First-principles data

Ag2ZnGeS4 (Pmn21) by HSE03 → calculated smallest direct gap 1.696 eV, hole mass (harmonic mean over directions) 0.598 m_e [lab value: Ag2ZnGeS4 (tetragonal, I-42m): band gap 2.5 eV]
PtCu3 (Fmmm) by mBEEF → calculated band gap 0.0 eV [lab value: PtCu3 (disordered fcc (A1), Fm-3m): band gap 0 eV (metallic, no gap)]
Ti2Ru3IrAl2 (P4/mmm), neutral Ti-on-Ru antisite (next to 8 Ti), 32-atom cell by GGA-PBEsol → density of states within about 0.4 eV of the Fermi level 0.476 states/eV per atom
Ti5Hf2C2N5 (P-1), S substituting for N (next to 6 Ti), 1 in 10 by GGA-PBEsol → density of states within about 0.4 eV of the Fermi level 0.342 states/eV per atom